Computed values

- aqueous [AsO2(OH)2]⁻, tetrahedral, singlet: ωB97M-V/SMD//B3LYP-D4 with no outer waters q<sub>IAO</sub>(As) 2.11 e, mean q<sub>IAO</sub> per OH ligand -0.45 e, average IAO charge per oxo ligand -1.1 e, q<sub>IAO</sub>(most positive H) 0.419 e